First-principles data

trigonal HgZn2S3 [P3m1], +1% isotropic strain within the (0001) plane | DFT-r2SCAN | a: 3.948 Å | c lattice constant: 19.46 Å | ρ: 5.407 g cm⁻³ | average nearest-neighbor distance ⟨dNN⟩: 2.383 Å | d_min(S–first shell): 2.321 Å | maximum distance from S to its first-shell neighbors: 2.533 Å